DFT results

N on O's site in amorphous InGaZnO4, at an O site originally bonded to Ga at 1.89 Å, Zn at 1.95 Å, In at 2.12 Å, Fermi level at the conduction band minimum, against ½N2 and ½O2 | HISS (remark: a learned potential made the glass; not checked against measurements, and a related check on crystals missed; one site in one model) | E_form, charge state -1: 3.62 eV
a-Al2O3 (7.2 OH/nm²), reaction [C2H5O]* + MoF6 → F* + [C2H5O]MoF5 at a full inhibitor layer of ethanol (bound by EtOH + OH* → C2H5O* + H2O; 5.4 per nm²), less one molecule per cell,, 1.11 nm² cell | r2SCAN+rVV10 (remark: not checked against measurements; from a constrained structure, not a true saddle; one patch of a glass that a learned potential made; the slab has a lower form) | transition-state energy referenced to the reactants at infinite separation: -0.57 eV | Ea from the adsorbed state: 0.29 eV
Ca and Zr co-doped wurtzite AlN (8.33% and 8.33% of cation sites, respectively), (0001) film at +3% biaxial strain, one quasi-random Al40Ca4Zr4N48 cell, single domain | r²SCAN (remark: the same calculation in r2SCAN+rVV10 missed its lab check) | d33,f along the film normal: 10.93 pm/V
hcp Co in P63/mmc, Ti migration by the vacancy mechanism, path: the lowest for long-range travel, on Co's site, paired with a vacancy of Co | PBEsol | Em: 1.18 eV